Simulation summary

| formula | case | theory | remark | core-level Ru 3d5/2 binding energy (from the Fermi level, calibrated to one measured line) [eV] | core-level Ru 3d5/2 binding-energy shift (relative to the substrate's own line) [eV] | initial-state part of the Ru 3d5/2 shift (relative to the substrate's own line) [eV] | final-state (screening) part of the Ru 3d5/2 shift (relative to the substrate's own line) [eV] |
|---|---|---|---|---|---|---|---|
| Ru(0001), with a quarter layer of O in hcp hollows (2×2) | surface Ru atom (bonded to O and 9 Ru, and to In of the adsorbate; 1.2 Å below the adsorbate-free surface's top heavy atom; one of 3 alike) beside intact adsorbed InCl3, coverage 0.99 per nm² | r2SCAN ΔSCF on r2SCAN+rVV10 geometries | its lab check passed, but had no case like this; partly dissociated, with a bond stretched by over 18%; at best metastable, as a reacted form is lower | 280.01 | 0.01 | 0.10 | -0.09 |